With rSCAN, we obtain for Fe2Ni (Cmme) a net magnetization of 2.0 μ_B/atom.
With SevenNet-l3i5 (machine-learned potential), we obtain for Ag6AsPO8 (P23) a ΔHf of -0.8 eV per atom.
Calculations on In2Au2O3S3 (C2) with SevenNet-0 (machine-learned potential) yield a ΔHf of -0.5 eV per atom.
Calculations on titanium(IV) oxide (TiO2) (P42/nmc) with PET-OMat-S+D3(BJ) (machine-learned potential) (remark: doubtful: the cell is unstable against strain in DFT) yield a C11 of 282.8 GPa, a C12 of 309.4 GPa, a C13 of 68.10 GPa, a C33 of 175.6 GPa and a C44 of -132.6 GPa.
With PBE+D4, we obtain for InGaS2 (P-6m2) a lowest zone-center optical phonon frequency (negative if imaginary) of 17.36 cm-1.
With DFT-PBEsol, we obtain for HfAgGa2 (P4/mmm) ((001) plane strained biaxially by +3%, remaining dimensions unchanged) an electronic DOS in a window of about ±0.2 eV centered on the Fermi energy of 0.349 states/eV per atom and a mean Fermi speed of 6.750 10⁵ m/s.
Calculations on ordered CdSe0.5Te0.5 (P3m1) with AM05 yield a mean atomic volume of 32 Å³ per atom.
With DFT-r2SCAN, we obtain for ordered Ge2.5Si0.5N4 (I-4) a computed band gap of 3.1 eV.